compound, system, theory, remark, isotropic ¹¹⁹Sn hyperfine coupling constant A_iso [MHz], axial component b of the tin-119 hyperfine tensor (A∥ = A_iso + 2b) [MHz]
cassiterite (O2Sn), "Mg substitutional on Sn (MgSn), charge 0, spin 1, about C2v symmetry, nucleus: Sn with 6 O at 2.03 to 2.08 Å, 3.58 Å from the atom with the most spin, mean of 4 alike", PBEsol on HSE06 geometries, not a gapped ground state in this method; the isotropic part lacks core polarization, 25.4, -0.39